First-principles data

PBEsol on r2SCAN+rVV10 geometries gives Si in place of Hf at the 180° domain wall on (100) in polar orthorhombic (Pca21) HfO2 (with the tetragonal pattern reversed and the polar layers in register, charge 0, defect at (0, 0, 0) of the non-polar parent's cell, one defect per 51 Å² of wall, wall moving with oxygen crossing the cation plane) (remark: not checked against measurements) a pristine-wall migration barrier for the same area of wall of 0.103 eV.
r2SCAN on r2SCAN+rVV10 geometries predicts that a free-standing Hf0.5Zr0.5O2 slab (parent phase: non-polar orthorhombic Pbcn, orientation: (011), cation layers: 8) (indexed on a 4.9 × 5.7 × 5.2 Å cell, Hf and Zr in alternate planes, with 3 H2O taken up on each face per 38 Å² cell) (remark: not checked against measurements; sensitive to the arrangement of H) has an absolute vacuum-level difference between the two surfaces of 0.25 eV.
r2SCAN molecular dynamics predicts that the recoil ejection of MoH from the surface of H-modified Mo(110) (10.7 H nm⁻² added to the bare surface) (kick along the outward normal to the group MoH as a whole with ligands that it shared with its neighbours, which has 10 Mo-Mo, 2 Mo-H and 2 H-Mo bonds to the surface and whose Mo lies 1.06 Å below the highest atom, 0.84 nm² cell at 0 K, one trajectory after a recoil of 8.915 eV, the departing fragment being the kicked atoms with any ligands that hung on them, less any that have broken away) has a fragment magnetic moment from atomic-sphere integration, t = 132.98 fs of 4.45 μB, a fragment magnetic moment from atomic-sphere integration, t = 170.59 fs of 4.52 μB and a fragment magnetic moment from atomic-sphere integration, t = 207.7 fs of 4.55 μB.
r2SCAN ΔSCF on r2SCAN+rVV10 geometries predicts that a surface Ti atom (bonded to 5 O, and to O of the adsorbate; 0.7 Å below the adsorbate-free surface's top heavy atom; one of 3 alike) beside the adsorbed product of the step Ti(OiPr)4 → Ti(OiPr)3* + OiPr* on clean (101) face of TiO2 in the anatase structure (coverage 0.86 per nm²) (remark: its lab check passed, but had no case like this; the product may have lower forms; less sure for a transition metal in a compound) has a Ti 2p3/2 chemical shift referenced to the substrate's own Ti 2p3/2 line of -0.07 eV, an initial-state contribution to the Ti 2p3/2 core-level shift relative to the substrate peak of -0.13 eV and a final-state relaxation term in BE(Ti 2p3/2) − BE(substrate Ti 2p3/2) of 0.06 eV.
r2SCAN meta-GGA gives an H atom (of a hydroxyl; nearest O at 0.975 and 2.03 Å; its O has Zn at 2.20 Å (which has 5 O), In at 2.25 Å (6 O), In at 2.32 Å (5 O), In at 2.46 Å (6 O)) at interstitial H (charge +1; as a hydroxyl; nearest metals Zn at 2.6 Å, In at 2.6 Å, In at 2.7 Å, In at 2.7 Å and In at 2.8 Å) in a-In–Ga–Zn–O with cation ratio In:Ga:Zn = 5:1:3 (remark: such values missed their lab check, which had only other elements; a learned potential made the glass) a ²H quadrupole coupling constant C_Q of 0.263 MHz and a quadrupole asymmetry parameter η of 0.01.
r2SCAN meta-GGA gives interstitial Na at the perfect screw dislocation in CdTe (F-43m) (Burgers vector 1/2⟨110⟩, line along ⟨110⟩, core structure: shuffle set, in the middle of a six-membered ring, one defect per 18.5 Å of line) (remark: this method missed its lab check in Si; the core shifts or is rebuilt, so it depends on the defects' spacing) a dislocation binding energy for a Fermi level 0.12 eV above the valence band maximum, positive if attractive of 0.18 eV and a dislocation binding energy for a Fermi level 1.07 eV above the valence band maximum, positive if attractive of 0.18 eV.
LAK on r2SCAN geometries gives an O atom (bonded to 1 In, 1 Ga and 1 Zn at 1.96 to 2.06 Å) in a-In–Ga–Zn–O with cation ratio In:Ga:Zn = 1:1:2 (defect-free, quenched sample 8) (remark: such values missed their lab check; a learned potential made the glass) an oxygen-17 quadrupolar coupling C_Q of -3.38 MHz.
PBEsol ΔSCF on r2SCAN+rVV10 geometries predicts that a C atom (in C3CoO3; bonded to O and Co, and to Ti of the surface; one of 2 alike) of reacted Co(CO)3(NO) (split into C3CoO3 (on Si and Ti), N (on Si and Ti) and O (on Si and Ti)) on bare, unpassivated (001) surface of the C54 polymorph of TiSi2 (coverage 0.64 per nm²) (remark: not checked against measurements; the thin slab distorts; the surface is metastable, as it has a lower form; other products may be lower) has a C 1s BE shift (adsorbate-free surface WF added, ref. C bound to O and Co in Co(CO)3(NO) gas) of -3.78 eV.
ωB97M-V/SMD//B3LYP-D4 predicts that the oxidative attack of H2O2 on the Si–Si bond of the SiGe model cluster Si(OH)3-Si(SiH3)2GeH3 in aqueous solution (3 further explicit waters, etchant at 1 mol/L, multistep oxidation) (remark: this method missed its lab check) has a gas-phase ΔEel part of the activation Gibbs energy at 25 °C of -32.3 kJ/mol, a continuum solvation component of the Gibbs free energy barrier at 25 °C of 71.1 kJ/mol, a ΔZPVE term in ΔG‡ (25 °C) of 7.5 kJ/mol, a thermal enthalpy term ΔH‡_therm of the Gibbs energy of activation at 25 °C of -5.6 kJ/mol and an entropic contribution (−TΔS‡) to the Gibbs free energy of activation at 25 °C of 64.2 kJ/mol.
HSE06 hybrid DFT gives a Ge dangling bond (backed by two Si and one Ge) with N in place of the Ge near the interface of SiO2 on relaxed Si0.5Ge0.5(001) (0.9 Å into the Si0.5Ge0.5 from interface 1) (remark: one site in one model) a net spin magnetic moment in charge state 0 of 0.00 μB, a nearest-neighbor distance of the N atom, to Si, charge state 0 of 1.765 angstrom and an intrinsic atomic orbital charge, N atom, q = 0 of -0.97 e.
HSE06 hybrid DFT predicts that a Ru interstitial defect in 4H-SiC (P6_3mc, hexagonal) (net spin 1 μB at charge +1 and 0 μB at charge 0, in a metastable form at charge 0) (remark: one charge is never the lowest (negative U); a lower electronic state was found; the carrier changes its orbital on the way; such barriers missed their lab check, and real ones can be far lower) has a Marcus barrier for electron capture in charge state +1 of 0.01 eV and a hole capture barrier from Marcus theory (initial charge state 0) of 1.38 eV.
PBE0-D3(BJ) on r2SCAN+rVV10 geometries gives the reaction Si-O + H2S → Si-SH + H-O of one molecule with one Si-O bond in porous organosilicate glass (SiCOH) with two methyl groups to three Si (modelled as Si27C18O45H54) (at one 1.63 Å bond picked as typical, with the attacked Si bonded to 3 O and 1 C, and the leaving O to 2 Si at an angle of 143° to the bond) (remark: the glass is a bond-switching model) a calculated E_LUMO − E_HOMO at Γ for the starting cell without the molecule of 7.82 eV, a calculated Γ-point band gap of the supercell in the pre-reaction complex of 6.55 eV, a calculated gamma-point energy gap of the simulation cell at the TS geometry of 6.07 eV and a calculated Eg(Γ) of the product cell of 6.63 eV.